Calculated properties

Crystal; Space group; Case; Method; Theoretical E_g [eV]
cubic RhAl (rhodium aluminide); P213; with the lattice vectors of PtAl; optB86b-vdW; 0.00